Simulation summary

transition-state theory on optB88-vdW//r²SCAN+rVV10 gives the reaction [C2H3O2]* + MoO2(acac)2 → acac* + [C2H3O2]MoO2(acac)* (MoO2(acac)2 = bis(acetylacetonato)dioxomolybdenum) at a full inhibitor layer of acetic acid (bound by AcOH + OH* → C2H3O2* + H2O; 5.4 per nm²), less one molecule per cell, on amorphous Al2O3 with 7.2 OH per nm² (1.11 nm² cell, gas at 10 Pa) (remark: not checked against measurements; from a constrained structure, not a true saddle; one patch of a glass that a learned potential made; the reference layer relaxed to a lower form; the slab has a lower form; with estimated vibrations) a log10 of the rate constant of the reaction from the adsorbed state in s⁻¹ (250 °C) of -12.6.
transition-state theory on HSE06-D3(BJ)//r²SCAN+rVV10 predicts that the reaction PH2(tBu) → PH(tBu)* + H* (PH2(tBu) = (tert-butyl)phosphine) on chlorine-passivated Si<sub>0.5</sub>Ge<sub>0.5</sub>(100)-(2×1) surface with a single Cl on every dimer atom (lateral cell area 1.22 nm², under 10 Pa of gas) (remark: r2SCAN+rVV10 missed its lab check on sticking probabilities; a lower, reacted state exists; one random arrangement of the alloy; with estimated vibrations) has a log10 of the rate constant of the reaction from the adsorbed state in s⁻¹ (250 °C) of 2.6.
transition-state theory on HSE06-D3(BJ)//r²SCAN+rVV10 gives the reaction Hf(NEtMe)4 → HfC12H32N4(H)* (in which the surface's O-H bond parts, with what it took from the surface in brackets; Hf(NEtMe)4 = tetrakis(ethylmethylamido)hafnium) at a full inhibitor layer of bis(dimethylamino)dimethylsilane (bound by SiMe2(NMe2)2 + H* → SiC4H12N* + C2H7N; 1.7 per nm²) on a-HfO<sub>2</sub> slab with 6.7 surface OH per nm² (lateral cell area 1.19 nm², under 10 Pa of gas) (remark: not checked against measurements; one patch of a glass that a learned potential made; with estimated vibrations) a log10 of the rate constant of the reaction from the adsorbed state in s⁻¹ (250 °C) of 6.2 and a log10 of the forward rate per site in s⁻¹, ignoring the reverse reaction (250 °C) of -0.3.
transition-state theory on optB88-vdW//r²SCAN+rVV10 predicts that the reaction Ru(chd)(C6H5)* + H2 → RuH(C6H5)(chd·H)* on Cu2O(100) with 5.6 bridging OH per nm² (a model of copper's native oxide), carrying the product of Ru(C6H6)(chd) → C12H13Ru* + H* (by C-H scission, and then H2O leaves to the gas, taking the surface's OH with it) (lateral cell area 1.43 nm², under 10 Pa of gas) (remark: not checked against measurements; a barrierless path may exist; a lower path may exist; the precursor's own reaction is doubtful; with estimated vibrations) has a log10 of the rate constant of the reaction from the adsorbed state in s⁻¹ (250 °C) of -3.0.
transition-state theory on optB88-vdW//r²SCAN+rVV10 predicts that the reaction Ru(tmm)(CO)3 → Ru(tmm)(CO)2* + CO (Ru(tmm)(CO)3 = tricarbonyl(trimethylenemethane)ruthenium) at a full inhibitor layer of aniline (bound by aniline + OH* → C6H6N* + H2O; 4.3 per nm²), less one molecule per cell, on amorphous InGaZnO4 with 6.9 OH per nm² (1.16 nm² cell, gas at 10 Pa) (remark: not checked against measurements; a higher saddle may lie on the way; one patch of a glass that a learned potential made; the slab has a lower form; with estimated vibrations) has a log10 of the rate constant of the reaction from the adsorbed state in s⁻¹ (250 °C) of -15.4.
transition-state theory on optB88-vdW//r²SCAN+rVV10 gives the reaction Ru(tmm)(CO)3 → Ru(tmm)(CO)2* + CO* (Ru(tmm)(CO)3 = tricarbonyl(trimethylenemethane)ruthenium) at a full inhibitor layer of benzenethiol (bound by PhSH → C6H5S* + ½ H2; 5.4 per nm²), less one molecule per cell, on bare Cu(111) (1.48 nm² cell, gas at 10 Pa) (remark: not checked against measurements; a higher saddle may lie on the way; a lower path may exist; the inhibitors move aside, over an unknown barrier; with estimated vibrations) a log10 of the rate constant of the reaction from the adsorbed state in s⁻¹ (250 °C) of -27.1.
transition-state theory on optB88-vdW//r²SCAN+rVV10 gives the reaction Hf(NMe2)4 → Hf(NMe2)3* + NMe2* (Hf(NMe2)4 = tetrakis(dimethylamido)hafnium) at a full inhibitor layer of butanethiol (bound by BuSH → C4H9S* + H*; 4.4 per nm²), less one molecule per cell, on NiSi(010) (bare, space group Pnma, shortest axis b) (lateral cell area 1.13 nm², under 10 Pa of gas) (remark: not checked against measurements; crowded by its periodic images; from a constrained structure, not a true saddle; the reference layer relaxed to a lower form; the slab has a lower form; with estimated vibrations) a log10 of the rate constant of the reaction from the adsorbed state in s⁻¹ (250 °C) of -27.2.
transition-state theory on rev-vdW-DF2//r²SCAN+rVV10 predicts that the reaction O-H* + Ru(tmm)(CO)3 → O-Ru(CO)3(tmm·H)* (Ru(tmm)(CO)3 = tricarbonyl(trimethylenemethane)ruthenium) at a full inhibitor layer of ethanol (bound by EtOH + OH* → C2H5O* + H2O; 5.7 per nm²), less one molecule per cell, on OH-covered wurtzite CoO(0001) (5.7 bridging OH/nm²) as a model for the native oxide on Co (lateral cell area 1.40 nm², under 10 Pa of gas) (remark: not checked against measurements; a higher saddle may lie on the way; from a constrained structure, not a true saddle; the constraint may raise the top; this method nearly closes the oxide's gap; with estimated vibrations) has a log10 of the rate constant of the reaction from the adsorbed state in s⁻¹ (250 °C) of -12.4.
transition-state theory on ωB97M-V//r²SCAN+rVV10 predicts that the reaction MoH2(C5H5)* + H2 → MoH3* + CpH on amorphous Si3N4 with 4.3 NH2 and 4.3 NH per nm², carrying the product of N-H* + MoCp2H2 → N-MoH2(C5H5)* + CpH (lateral cell area 1.16 nm², under 10 Pa of gas) (remark: not checked against measurements; a lower path may exist; includes a rearrangement of the surface; its edge-sharing tetrahedra may be unusually reactive; one patch of a glass that a learned potential made; the slab has a lower form; with estimated vibrations) has a log10 of the rate constant of the reaction from the adsorbed state in s⁻¹ (250 °C) of 5.9.
transition-state theory on r²SCAN+rVV10 predicts that the reaction Hf(NMe2)4 → C8H23HfN4* + H* (by C-H scission; Hf(NMe2)4 = tetrakis(dimethylamido)hafnium) at a full inhibitor layer of butanethiol (bound by BuSH → C4H9S* + H*; 5.1 per nm²), less one molecule per cell, on bare C54-TiSi2(001) (1.57 nm² cell, gas at 10 Pa) (remark: not checked against measurements; an unconfirmed saddle; the slab has a lower form; with estimated vibrations) has a log10 of the rate constant of the reaction from the adsorbed state in s⁻¹ (250 °C) of -12.3.
transition-state theory on rev-vdW-DF2//r²SCAN+rVV10 gives the reaction Ge-H* + MoO2Cl2 → Ge-MoO2Cl* + HCl on Ge(100)-(2×1), with one H on each dimer atom (1.28 nm² cell, gas at 10 Pa) (remark: this method missed its lab check on sticking probabilities; with estimated vibrations) a log10 of the rate constant of the reaction from the adsorbed state in s⁻¹ (250 °C) of 3.2.
transition-state theory on rev-vdW-DF2//r²SCAN+rVV10 predicts that the reaction [C2H5S2]* + Ru(tmm)(CO)3 → [C2H5S2]Ru(tmm)(CO)2* + CO (Ru(tmm)(CO)3 = tricarbonyl(trimethylenemethane)ruthenium) at a full inhibitor layer of 1,2-ethanedithiol (bound by ethanedithiol → C2H5S2* + ½ H2; 3.2 per nm²) on bare Ru(0001) slab (lateral cell area 1.57 nm², under 10 Pa of gas) (remark: not checked against measurements; from a constrained structure, not a true saddle; the top may be a constrained point on the way into the layer; with estimated vibrations) has a log10 of the rate constant of the reaction from the adsorbed state in s⁻¹ (250 °C) of -1.2.
transition-state theory on rev-vdW-DF2//r²SCAN+rVV10 gives the reaction [C4H9S]* + HfCl4 → Cl* + [C4H9S]HfCl3 at a full inhibitor layer of butanethiol (bound by BuSH → C4H9S* + ½ H2; 6.1 per nm²) on bare W(110) slab (lateral cell area 1.48 nm², under 10 Pa of gas) (remark: not checked against measurements; from a constrained structure, not a true saddle; the top may be a constrained point on the way into the layer; with estimated vibrations) a log10 of the rate constant of the reaction from the adsorbed state in s⁻¹ (250 °C) of -29.0.
transition-state theory on rev-vdW-DF2//r²SCAN+rVV10 predicts that the reaction O-[C3H9Si]* + GaCl3 → O-GaCl2* + [C3H9Si]Cl at a full inhibitor layer of (dimethylamino)trimethylsilane (bound by SiMe3(NMe2) + H* → SiC3H9* + C2H7N; 2.8 per nm²), less one molecule per cell, on a-SiO<sub>2</sub> slab with 4.1 surface OH per nm² (lateral cell area 1.45 nm², under 10 Pa of gas) (remark: not checked against measurements; one patch of a glass that a learned potential made; the slab has a lower form; with estimated vibrations) has a log10 of the rate constant of the reaction from the adsorbed state in s⁻¹ (250 °C) of -2.5.
transition-state theory on rev-vdW-DF2//r²SCAN+rVV10 gives the reaction Ru(dmbd)(CO)3 → RuC9H10O3* (in which its C bonds to the surface's N; Ru(dmbd)(CO)3 = tricarbonyl(2,3-dimethylbutadiene)ruthenium) on bare cubic TaN(100), distorted (1.54 nm² cell, gas at 10 Pa) (remark: this method missed its lab check on sticking probabilities; a structure isn't fully relaxed; includes a rearrangement of the surface; its electronic state is in doubt; the adsorbed molecule has a nearly broken bond; the ideal slab's distortion is peculiar to this cell; with estimated vibrations) a log10 of the rate constant of the reaction from the adsorbed state in s⁻¹ (250 °C) of 2.4.
transition-state theory on rev-vdW-DF2//r²SCAN+rVV10 predicts that the reaction HfCpCl3 → Hf(C5H5)Cl2* + Cl* (HfCpCl3 = trichloro(cyclopentadienyl)hafnium) on disordered RuO2 layer on Ru(0001), with 3.8 OH per nm² (a model of ruthenium's native oxide) (1.57 nm² cell, gas at 10 Pa) (remark: this method missed its lab check on sticking probabilities; a structure isn't fully relaxed; an unconfirmed saddle; includes a change of the surface's moments; its electronic state is in doubt; one patch of a glass that a learned potential made; with estimated vibrations) has a log10 of the rate constant of the reaction from the adsorbed state in s⁻¹ (250 °C) of 10.2.
transition-state theory on rev-vdW-DF2//r²SCAN+rVV10 gives the reaction Ru(EtCp)2 → Ru(EtCp)* + EtCp* (Ru(EtCp)2 = bis(ethylcyclopentadienyl)ruthenium) at a full inhibitor layer of butanal (bound by butanal → C4H7O* + ½ H2; 6.1 per nm²), less one molecule per cell, on bare Co(0001) slab (lateral cell area 1.47 nm², under 10 Pa of gas) (remark: not checked against measurements; from a constrained structure, not a true saddle; the inhibitors move aside, over an unknown barrier; the reference layer relaxed to a lower form; with estimated vibrations) a log10 of the rate constant of the reaction from the adsorbed state in s⁻¹ (250 °C) of -57.1.
transition-state theory on rev-vdW-DF2//r²SCAN+rVV10 gives the reaction Hf(NEtMe)4 → Hf(NEtMe)3* + NEtMe* (opening one of the surface's Si-Si bonds; Hf(NEtMe)4 = tetrakis(ethylmethylamido)hafnium) on silicon (100) surface, 2×1 dimer reconstruction, with one chlorine atom on each dimer atom (lateral cell area 1.18 nm², under 10 Pa of gas) (remark: this method missed its lab check on sticking probabilities; a higher saddle may lie on the way; a lower path may exist; an electron probably moves on adsorption; crowded by its periodic images; with estimated vibrations) a log10 of the rate constant of the reaction from the adsorbed state in s⁻¹ (250 °C) of -22.0.
transition-state theory on r²SCAN+rVV10 predicts that the reaction Ru(tmm)(CO)3 → Ru(tmm)(CO)2* + CO* (Ru(tmm)(CO)3 = tricarbonyl(trimethylenemethane)ruthenium) at a full inhibitor layer of bis(dimethylamino)dimethylsilane (bound by SiMe2(NMe2)2 → SiC6H17N2* + ½ H2; 2.0 per nm²) on bare Mo(110) slab (lateral cell area 1.54 nm², under 10 Pa of gas) (remark: not checked against measurements; from a constrained structure, not a true saddle; the inhibitors move aside, over an unknown barrier; the rate leaves out the wait in a deeper state, so may be far too fast; the top may be a constrained point on the way into the layer; with estimated vibrations) has a log10 of the rate constant of the reaction from the adsorbed state in s⁻¹ (250 °C) of 10.2.
transition-state theory on optB88-vdW//r²SCAN+rVV10 predicts that the reaction O-H* + Hf(NMe2)4 → O-Hf(NMe2)3* + HNMe2 (Hf(NMe2)4 = tetrakis(dimethylamido)hafnium) at a full inhibitor layer of butanethiol (bound by BuSH + OH* → C4H9S* + H2O; 5.8 per nm²) on hydroxylated h-La<sub>2</sub>O<sub>3</sub>(0001) with 10.0 OH nm⁻² (lateral cell area 1.20 nm², under 10 Pa of gas) (remark: not checked against measurements; from a constrained structure, not a true saddle; the slab has a lower form; the surface has many forms, and lower ones may exist; with estimated vibrations) has a log10 of the rate constant of the reaction from the adsorbed state in s⁻¹ (250 °C) of -105.1.
transition-state theory on optB88-vdW//r²SCAN+rVV10 predicts that the reaction Mn(EtCp)2 → Mn(EtCp)* + EtCp* (Mn(EtCp)2 = bis(ethylcyclopentadienyl)manganese) on bare (100) face of TiN (lateral cell area 1.16 nm², under 10 Pa of gas) (remark: r2SCAN+rVV10 missed its lab check on sticking probabilities; a higher saddle may lie on the way; a lower path may exist; a structure isn't fully relaxed; crowded by its periodic images; the adsorbed molecule has a nearly broken bond) has a log10 of the rate constant of the reaction from the adsorbed state in s⁻¹ (250 °C) of 13.0.
transition-state theory on rev-vdW-DF2//r²SCAN+rVV10 predicts that the reaction [C6H6N]* + Ru(tmm)(CO)3 → [C6H6N]Ru(tmm)(CO)2* + CO (Ru(tmm)(CO)3 = tricarbonyl(trimethylenemethane)ruthenium) at a full inhibitor layer of aniline (bound by aniline → C6H6N* + ½ H2; 3.0 per nm²) on bare Rh(111) slab (lateral cell area 0.99 nm², under 10 Pa of gas) (remark: not checked against measurements; an unconfirmed saddle; its electronic state is in doubt; r2SCAN+rVV10's magnetism here may be an artefact; with estimated vibrations) has a log10 of the rate constant of the reaction from the adsorbed state in s⁻¹ (250 °C) of -6.2.
transition-state theory on ωB97M-V//r²SCAN+rVV10 predicts that the reaction O-H* + Ru(EtCp)(dmpd) → O-Ru(dmpd)* + EtCpH (Ru(EtCp)(dmpd) = (2,4-dimethylpentadienyl)(ethylcyclopentadienyl)ruthenium) on hydroxylated m-ZrO<sub>2</sub>(-111) slab carrying 4.5 bridging OH per nm² (lateral cell area 1.33 nm², under 10 Pa of gas) (remark: r2SCAN+rVV10 missed its lab check on sticking probabilities; crowded by its periodic images) has a log10 of the rate constant of the reaction from the adsorbed state in s⁻¹ (250 °C) of -7.6.
transition-state theory on HSE06-D3(BJ)//r²SCAN+rVV10 gives the reaction Si-H* + Ru(dmbd)(CO)3 → Si-Ru(CO)3(dmbd·H)* (Ru(dmbd)(CO)3 = tricarbonyl(2,3-dimethylbutadiene)ruthenium) on H/4H-SiC(0001) (one H on every first-layer Si) (lateral cell area 0.98 nm², under 10 Pa of gas) (remark: r2SCAN+rVV10 missed its lab check on sticking probabilities; on the hexagonally stacked one of this polytype's two terraces; with estimated vibrations) a log10 of the rate constant of the reaction from the adsorbed state in s⁻¹ (250 °C) of -6.2.